Computed values

| crystal | symmetry | system | method | remark | result |
|---|---|---|---|---|---|
| W2N | I41/amd | free-standing 0.78 nm diameter [110] nanowire, 24 atoms per repeat, as W16N8, 300 K, current along the wire | PBEsol on rescaled r2SCAN geometries | not checked against measurements; partly reconstructed from the ideal cut; functionals differ widely on its moments; its moments gain little, and may vanish with more k-points | G_ball (ΔEF = -0.2 eV) 2.01 G₀; G_ball (ΔEF = -0.1 eV) 1.75 G₀; G_ball (ΔEF = +0.1 eV) 1.59 G₀; G_ball (ΔEF = +0.2 eV) 1.82 G₀ |
| Nb3Al (triniobium aluminide) | Pm-3n | free-standing wire, 0.63 nm across and running along [111],, 16 atoms per unit cell, composition Al4Nb12, T = 300 K, transport along the wire axis | PBEsol + non-self-consistent spin-orbit coupling on rescaled r2SCAN geometries | not checked against measurements; partly reconstructed from the ideal cut; functionals differ widely on its moments; its moments gain little, and may vanish with more k-points; gapped, so only thermal carriers conduct and the value is very unsure | Sharvin conductance 0.415 G₀; Sharvin conductance per unit area 0.104 ×10¹⁵ S/m²; area-normalized ballistic conductance relative to bulk 0.110; bulk-normalized conductivity (CRTA, same τ as bulk) 0.0462 |
| Al3Ru2 | I4/mmm | free-standing wire, 0.77 nm across and running along [110],, 15 atoms per unit cell, composition Al9Ru6, T = 300 K, transport along the wire axis | PBEsol + non-self-consistent spin-orbit coupling on rescaled r2SCAN geometries | not checked against measurements | G_ball (ΔEF = -0.2 eV) 4.96 G₀; G_ball (ΔEF = -0.1 eV) 4.90 G₀; G_ball (ΔEF = +0.1 eV) 4.17 G₀; G_ball (ΔEF = +0.2 eV) 4.06 G₀ |
| Al2Sc | Fd-3m | free-standing 0.62 nm diameter [110] nanowire, 9 atoms per repeat, as Al6Sc3, 300 K, current along the wire | RPBE on rescaled r2SCAN geometries | not checked against measurements; functionals differ widely on its moments | G_ball (ΔEF = -0.2 eV) 1.79 G₀; G_ball (ΔEF = -0.1 eV) 2.30 G₀; G_ball (ΔEF = +0.1 eV) 1.04 G₀; G_ball (ΔEF = +0.2 eV) 1.20 G₀ |
| OsSi | Pm-3m | free-standing 1.15 nm diameter [100] nanowire, 24 atoms per repeat, as Os12Si12, 300 K, current along the wire | RPBE on rescaled r2SCAN geometries | not checked against measurements; run without spin, though it may be magnetic | G_ball (ΔEF = -0.2 eV) 9.80 G₀; G_ball (ΔEF = -0.1 eV) 10.3 G₀; G_ball (ΔEF = +0.1 eV) 11.2 G₀; G_ball (ΔEF = +0.2 eV) 10.7 G₀ |
| RuAl (ruthenium aluminide) | Pm-3m | free-standing wire, 1.83 nm across and running along [110],, 84 atoms per unit cell, composition Al42Ru42, T = 300 K, transport along the wire axis | RPBE on rescaled r2SCAN geometries | not checked against measurements; functionals differ widely on its moments; the k-mesh may miscount a channel | Sharvin conductance 16.0 G₀; Sharvin conductance per unit area 0.458 ×10¹⁵ S/m²; area-normalized ballistic conductance relative to bulk 0.345; bulk-normalized conductivity (CRTA, same τ as bulk) 0.120; fraction of the ballistic conductance carried by the more conductive spin channel 50 % |
| Al3Pt2 | P-3m1 | free-standing wire, 0.76 nm across and running along [2-1-10],, 12 atoms per unit cell, composition Al7Pt5, T = 300 K, transport along the wire axis | PBEsol + non-self-consistent spin-orbit coupling on rescaled r2SCAN geometries | not checked against measurements | G_ball (ΔEF = -0.2 eV) 3.35 G₀; G_ball (ΔEF = -0.1 eV) 3.12 G₀; G_ball (ΔEF = +0.1 eV) 4.07 G₀; G_ball (ΔEF = +0.2 eV) 3.50 G₀ |
| TiAl (titanium aluminide) | P4/mmm | free-standing wire, 0.93 nm across and running along [110],, 4-atom-cell indexing, 12-atom period of composition Al6Ti6, T = 300 K, transport along the wire axis | RPBE on rescaled r2SCAN geometries | not checked against measurements; a lower magnetic state may have been missed | G_ball (ΔEF = -0.2 eV) 4.77 G₀; G_ball (ΔEF = -0.1 eV) 3.99 G₀; G_ball (ΔEF = +0.1 eV) 3.77 G₀; G_ball (ΔEF = +0.2 eV) 4.20 G₀ |
| MoSi2 | I4/mmm | free-standing 2.04 nm diameter [100] nanowire, 78 atoms per repeat, as Mo26Si52, 300 K, current along the wire | r²SCAN | not checked against measurements; magnetic here, unlike the bulk, perhaps spuriously; functionals differ widely on its moments; its moments gain little, and may vanish with more k-points | Sharvin conductance 9.64 G₀; Sharvin conductance per unit area 0.229 ×10¹⁵ S/m²; area-normalized ballistic conductance relative to bulk 2.12; bulk-normalized conductivity (CRTA, same τ as bulk) 1.06; relative contribution of the majority spin channel to the total ballistic conductance 43 % |
| Al3Pd2 | P-3m1 | free-standing wire, 0.58 nm across and running along [2-1-10],, 7 atoms per unit cell, composition Al4Pd3, T = 300 K, transport along the wire axis | RPBE on rescaled r2SCAN geometries | not checked against measurements | Sharvin conductance 4.47 G₀; Sharvin conductance per unit area 1.28 ×10¹⁵ S/m²; area-normalized ballistic conductance relative to bulk 2.34; bulk-normalized conductivity (CRTA, same τ as bulk) 1.86 |
| TiSi (titanium monosilicide) | Pnma | free-standing wire, 0.48 nm across and running along [001],, 6 atoms per unit cell, composition Ti3Si3, T = 300 K, transport along the wire axis | r²SCAN | not checked against measurements; partly reconstructed from the ideal cut; magnetic here, unlike the bulk, perhaps spuriously; functionals differ widely on its moments; another spin state competes | G_ball (ΔEF = -0.2 eV) 1.12 G₀; G_ball (ΔEF = +0.1 eV) 1.33 G₀; G_ball (ΔEF = +0.2 eV) 2.19 G₀ |
| Ti (titanium) | P63/mmc | free-standing wire, 0.78 nm across and running along [10-10],, 14 atoms per unit cell, T = 300 K, transport along the wire axis | PBEsol on rescaled r2SCAN geometries | not checked against measurements; partly reconstructed from the ideal cut; a lower magnetic state may have been missed; functionals differ widely on its moments | G_ball (ΔEF = -0.2 eV) 7.37 G₀; G_ball (ΔEF = -0.1 eV) 5.99 G₀; G_ball (ΔEF = +0.1 eV) 5.15 G₀; G_ball (ΔEF = +0.2 eV) 5.80 G₀ |
| HfN (hafnium nitride) | Fm-3m | free-standing wire, 0.8 nm across and running along [110],, 14 atoms per unit cell, composition Hf7N7, T = 300 K, transport along the wire axis | RPBE on rescaled r2SCAN geometries | not checked against measurements; another spin state competes | G_ball (ΔEF = -0.2 eV) 2.09 G₀; G_ball (ΔEF = -0.1 eV) 2.07 G₀; G_ball (ΔEF = +0.1 eV) 3.39 G₀; G_ball (ΔEF = +0.2 eV) 2.91 G₀ |
| Al3Zr (zirconium trialuminide) | I4/mmm | free-standing wire, 0.47 nm across and running along [100],, Strukturbericht D0₂₃, 4 atoms per translational repeat, stoichiometry Al3Zr, at 300 K, longitudinal current | PBEsol + non-self-consistent spin-orbit coupling on rescaled r2SCAN geometries | not checked against measurements; functionals differ widely on its moments | G_ball (ΔEF = -0.2 eV) 3.91 G₀; G_ball (ΔEF = -0.1 eV) 3.12 G₀; G_ball (ΔEF = +0.1 eV) 2.64 G₀; G_ball (ΔEF = +0.2 eV) 1.82 G₀ |
| Ni | Fm-3m | free-standing 0.47 nm diameter [111] nanowire, 10 atoms per repeat, 300 K, current along the wire | GGA-PBEsol | not checked against measurements; a lower magnetic state may have been missed | Sharvin conductance 2.71 G₀; Sharvin conductance per unit area 1.21 ×10¹⁵ S/m²; area-normalized ballistic conductance relative to bulk 0.667; bulk-normalized conductivity (CRTA, same τ as bulk) 0.545; relative contribution of the majority spin channel to the total ballistic conductance 36 % |
| HfSi2 (hafnium disilicide) | Cmcm | free-standing wire, 0.82 nm across and running along [001],, 12 atoms per unit cell, composition Hf4Si8, T = 300 K, transport along the wire axis | RPBE on rescaled r2SCAN geometries | not checked against measurements; functionals differ widely on its moments; another spin state competes | Sharvin conductance 3.07 G₀; Sharvin conductance per unit area 0.437 ×10¹⁵ S/m²; area-normalized ballistic conductance relative to bulk 1.02; bulk-normalized conductivity (CRTA, same τ as bulk) 0.545; relative contribution of the majority spin channel to the total ballistic conductance 66 % |
| PtSi | Pnma | free-standing 1.35 nm diameter [010] nanowire, 34 atoms per repeat, as Pt17Si17, 300 K, current along the wire | PBEsol on rescaled r2SCAN geometries | not checked against measurements | G_ball (ΔEF = -0.2 eV) 8.43 G₀; G_ball (ΔEF = -0.1 eV) 9.59 G₀; G_ball (ΔEF = +0.1 eV) 7.64 G₀; G_ball (ΔEF = +0.2 eV) 7.40 G₀ |
| Co (cobalt) | P63/mmc | free-standing wire, 1.19 nm across and running along [10-10],, 46 atoms per unit cell, T = 300 K, transport along the wire axis | GGA-PBEsol | not checked against measurements; a lower magnetic state may have been missed | G_ball (ΔEF = -0.2 eV) 12.4 G₀; G_ball (ΔEF = -0.1 eV) 12.4 G₀; G_ball (ΔEF = +0.1 eV) 12.6 G₀; G_ball (ΔEF = +0.2 eV) 11.4 G₀ |
| AlOs | Pm-3m | free-standing wire, 0.81 nm across and running along [111],, 20 atoms per unit cell, composition Al10Os10, T = 300 K, transport along the wire axis | r²SCAN | not checked against measurements; partly reconstructed from the ideal cut; magnetic here, unlike the bulk, perhaps spuriously; functionals differ widely on its moments; another spin state competes; another spin state is nearly tied, and may conduct very differently | Sharvin conductance 4.39 G₀; Sharvin conductance per unit area 0.655 ×10¹⁵ S/m²; area-normalized ballistic conductance relative to bulk 0.475; bulk-normalized conductivity (CRTA, same τ as bulk) 0.233; relative contribution of the majority spin channel to the total ballistic conductance 46 % |
| NbSi2 | P6222 | free-standing 1.18 nm diameter [2-1-10] nanowire, 36 atoms per repeat, as Nb12Si24, 300 K, current along the wire | PBEsol on rescaled r2SCAN geometries | not checked against measurements; partly reconstructed from the ideal cut; functionals differ widely on its moments; its moments gain little, and may vanish with more k-points | G_ball (ΔEF = -0.2 eV) 2.49 G₀; G_ball (ΔEF = -0.1 eV) 1.89 G₀; G_ball (ΔEF = +0.1 eV) 2.32 G₀; G_ball (ΔEF = +0.2 eV) 2.23 G₀ |
| MoP (molybdenum phosphide) | P-6m2 | free-standing wire, 1.91 nm across and running along [2-1-10],, 64 atoms per unit cell, composition Mo32P32, T = 300 K, transport along the wire axis | r²SCAN | not checked against measurements; magnetic here, unlike the bulk, perhaps spuriously | G_ball (ΔEF = -0.2 eV) 14.8 G₀; G_ball (ΔEF = -0.1 eV) 14.8 G₀; G_ball (ΔEF = +0.1 eV) 16.4 G₀; G_ball (ΔEF = +0.2 eV) 16.2 G₀ |
| TaSi2 | P6222 | free-standing 0.45 nm diameter [10-10] nanowire, 9 atoms per repeat, as Ta3Si6, 300 K, current along the wire | PBEsol + non-self-consistent spin-orbit coupling on rescaled r2SCAN geometries | not checked against measurements; partly reconstructed from the ideal cut | Sharvin conductance 1.90 G₀; Sharvin conductance per unit area 0.945 ×10¹⁵ S/m²; area-normalized ballistic conductance relative to bulk 2.63; bulk-normalized conductivity (CRTA, same τ as bulk) 2.76 |
| TaC (tantalum carbide) | Fm-3m | free-standing wire, 0.42 nm across and running along [110],, 4 atoms per unit cell, composition Ta2C2, T = 300 K, transport along the wire axis | RPBE on rescaled r2SCAN geometries | not checked against measurements; very sensitive to the Fermi level | Sharvin conductance 0.733 G₀; Sharvin conductance per unit area 0.397 ×10¹⁵ S/m²; area-normalized ballistic conductance relative to bulk 0.375; bulk-normalized conductivity (CRTA, same τ as bulk) 0.155; relative contribution of the majority spin channel to the total ballistic conductance 100 % |
| Os2Al3 | I4/mmm | free-standing 1.34 nm diameter [100] nanowire, 32 atoms per repeat, as Al19Os13, 300 K, current along the wire | PBEsol + non-self-consistent spin-orbit coupling on rescaled r2SCAN geometries | not checked against measurements; functionals differ widely on its moments; its moments gain little, and may vanish with more k-points | G_ball (ΔEF = -0.2 eV) 10.5 G₀; G_ball (ΔEF = -0.1 eV) 11.2 G₀; G_ball (ΔEF = +0.1 eV) 11.4 G₀; G_ball (ΔEF = +0.2 eV) 11.8 G₀ |